Simulation summary

Within r²SCAN, Cs2NaBiCl6 (P-3m1, #164) is found to have an optical permittivity ε_opt of 2.97.
Within r²SCAN, defect chalcopyrite CdIn2Te4 is found to have an optical permittivity ε_opt of 8.46.
Within r2SCAN+rVV10, Cu3NbSe2S2 (P-42m) is found to have a formation enthalpy of -0.6 eV atom⁻¹.
Within r2SCAN+rVV10, ThPdPb (P-62m, #189) is found to have a theoretical band gap E_g of 0.0 eV.
ScRuB4 (Cmmm) was studied in r²SCAN, where its theoretical band gap E_g equals 0.0 eV.
Within r²SCAN, BaAgInBi (Cmcm, #63) is found to have a formation enthalpy of -0.5 eV atom⁻¹.
Au3Cd5 (I4/mcm) was studied in r²SCAN, where its theoretical band gap E_g equals 0.0 eV.
Li3H2F (P-3m1, #164) was studied in r²SCAN, where its formation enthalpy equals -1.4 eV atom⁻¹.